Within the Bethe-Salpeter equation (on r²SCAN's bands), AlF4In in P4/mmm, tetragonal is found to have a BSE binding energy of the lowest singlet exciton of 0.887 eV, a splitting between the lowest singlet and the lowest bright exciton of 0.000 meV, a total oscillator strength of the lowest bright exciton of 8.08 per nm³, a lowest bright exciton oscillator strength for optimally polarised light of 12.1 per nm³ and a ΔE_ST of 764.6 meV.

Cl2Hg in Pnma, orthorhombic was studied in the Bethe-Salpeter equation (on r²SCAN's bands), where its BSE binding energy of the lowest singlet exciton equals 0.601 eV, its splitting between the lowest singlet and the lowest bright exciton equals 330 meV and its ΔE_ST equals 321.8 meV.

MgInCl3 in Pnma was studied in the Bethe-Salpeter equation (on r²SCAN's bands), where its BSE binding energy of the lowest singlet exciton equals 0.463 eV, its splitting between the lowest singlet and the lowest bright exciton equals 0.000 meV, its energy spacing from the lowest singlet exciton (S_1) to the first nondark one equals 0.000 meV, its total oscillator strength of the lowest bright exciton equals 1.30 per nm³ and its lowest bright exciton oscillator strength for optimally polarised light equals 3.9 per nm³.

Within the Bethe-Salpeter equation (on r²SCAN's bands), CsF3OTi in P-62m, hexagonal is found to have a BSE binding energy of the lowest singlet exciton of 1.775 eV, a splitting between the lowest singlet and the lowest bright exciton of 38 meV, an energy spacing from the lowest singlet exciton (S_1) to the first nondark one of 38 meV, a total oscillator strength of the lowest bright exciton of 1.35 per nm³, a lowest bright exciton oscillator strength for optimally polarised light of 4.0 per nm³ and a ΔE_ST of 105.6 meV.